| crystal | space group | case | functional | result | measured |
|---|---|---|---|---|---|
| bismuth oxytelluride (Bi2O2Te) | I4/mmm, No. 139 | - | r2SCAN+rVV10 | V/N 20 Å3/atom | - |
| zinc aluminum telluride (ZnAl2Te4) | I-4, No. 82 | (102)-oriented surface | r2SCAN+rVV10 | specific surface energy 0.6 J m-2 | - |
| Mg2ZnO3 | P-3m1 | - | r2SCAN+U | total magnetic moment per atom 0.0 μB per atom | - |
| FeCo6 | C2/m, No. 12 | isolated Cu solute atom | DFT-r2SCAN | Cu solution energy E_sol 0.37 eV; enthalpy of solution of Cu at saturation 0.37 eV; V(cell with one Cu solute) − V(pristine cell) -0.2 Å3; ΔH_sol(saturation) − ΔH_sol(elemental reference) 0.00 eV | - |
| alpha-nitrogen tetroxide(211) surface | - | - | r2SCAN+rVV10 | specific surface energy 0.2 J m-2 | - |
| Cd2SnSiP4 | I-4, No. 82 | - | DD-RSH-CAM with spin-orbit coupling | calculated energy band gap 2.0 eV | - |
| rutile magnesium fluoride | P42/mnm, No. 136 | - | r2SCAN+rVV10 | total magnetic moment per atom 0.0 μB per atom | - |
| La6IrO12 | R-3, No. 148 | - | DFT-r2SCAN | bulk elastic modulus 130 GPa | - |
| zincblende beryllium selenide | - | - | DFT-HSE06 | formation energy from the elements -0.9 eV per atom | - |
| Ca3Be2Si4 | C2/m, No. 12 | - | DFT-r2SCAN | V/N 19 Å3/atom | - |
| Mg6In2N | P4/mmm | - | DFT-r2SCAN | total magnetic moment per atom 0.0 μB per atom | - |
| La3Nb8O24 | C2/m | - | DFT-r2SCAN | bulk elastic modulus 193 GPa | - |
| CdHfN2(20-21) surface | P3m1, No. 156 | - | DFT-r2SCAN | specific surface energy 1.5 J m-2 | - |
| V4GaGeC2 | P-6m2, No. 187 | - | DFT-r2SCAN | total magnetic moment per atom 0.0 μB per atom | - |
| Cu3GeO4 | Pmn21, No. 31 | - | DFT-r2SCAN | formation energy from the elements -0.9 eV per atom | - |
| Li3CrV2O6 | C2/m | - | r2SCAN+U | V/N 9 Å3/atom | - |
| aluminium arsenate (AlAsO4) | P3121, No. 152 | - | DFT-HSE06 | calculated energy band gap 6.3 eV | - |
| TiRhSi(210) surface | Pnma, No. 62 | - | RPBE | E_ads of CO (RPBE) -1.464 eV | - |
| LaMg6Ge2 | P-3m1 | (10-10) surface | DFT-r2SCAN | specific surface energy 0.6 J m-2 | - |
| ThSc2Co | Cmcm, No. 63 | - | r2SCAN+rVV10 | bulk elastic modulus 66 GPa | - |
| PbGe2As3 | C2/m, No. 12 | - | optB86b-vdW | total magnetic moment per atom 0.0 μB per atom | - |
| Ag8Hg16AuIn7Se32(010) surface | P1, No. 1 | - | r2SCAN+rVV10 | specific surface energy 0.3 J m-2 | - |
| LiGaSnSe4 | I-4, No. 82 | - | r2SCAN+rVV10 | V/N 26 Å3/atom | - |
| Cu4Se5S | Pmmn | (201) surface | DFT-r2SCAN | specific surface energy 0.3 J m-2 | - |
| Ba3Ir2Zn7 | I4/mmm, No. 139 | - | DFT-r2SCAN | bulk elastic modulus 49 GPa | - |
| VNi12Ge3 | P4/mmm, No. 123 | - | DFT-r2SCAN | bulk elastic modulus 220 GPa | - |
| NiSO4 | Cmcm | - | r2SCAN+U | calculated density 4.00 g/cm^3; signed distance to the hull of all other phases (positive above) -102 meV/atom | density = 4.01 g/cm³ (orthorhombic, 298 K) |
| Sn3S4 | R-3m | - | r2SCAN+rVV10 | total magnetic moment per atom 0.0 μB per atom | - |
| Be15CrO16 | Cm, No. 8 | - | DFT-r2SCAN | V/N 7 Å3/atom | - |
| Ag2BeSnS4 | I-42m, No. 121 | - | DFT-r2SCAN | total magnetic moment per atom 0.0 μB per atom | - |
| Hf3Si2(110) surface | P4/mbm, No. 127 | - | DFT-r2SCAN | specific surface energy 2.4 J m-2 | - |
| Ca7Mo4O19 | C2/m, No. 12 | - | DFT-r2SCAN | calculated density 4.46 g/cm^3; signed distance to the hull of all other phases (positive above) 93 meV/atom; atomization energy per atom 5.79 eV per atom | - |